Calculated properties

Task: estimate the rev-vdW-DF2 result for MoO(HCl)NCl2 adsorbed on the Mo/N-terminated (001) surface of β-Mo2N (remark: some starts fell apart, so it may be short-lived).
Answer: r(Mo–N) within the adsorbate 1.78 Å and r(Mo–O) within the adsorbate 1.93 Å